{"formula": "bare m-HfO2(001) surface", "case": "surface Hf atom (bonded to 5 O, and to F of the adsorbate; 0.9 Å below the adsorbate-free surface's top heavy atom; one of 2 alike) beside reacted XeF2 (split into Xe (on Hf) and 2 × F (on Hf)), coverage 0.95 × 10¹⁴ cm⁻²", "xc": "PBEsol ΔSCF on r2SCAN+rVV10 geometries", "remark": "its lab check passed, but had no case like this; the surface is metastable, as it has a lower form; other products may be lower; less sure for a transition metal in a compound", "binding energy offset of the hafnium 4f7/2 photoemission peak from the substrate's own peak [eV]": -0.14}